Simulation summary

Compound & Symmetry & Functional & Average volume per atom [Å³/atom] \\
\hline
AlBN2 & P-4m2 & r²SCAN+D3(BJ) & 8.0 \\
Eu2STe & R-3m & PET-OMat-S (machine-learned potential) & 29.9 \\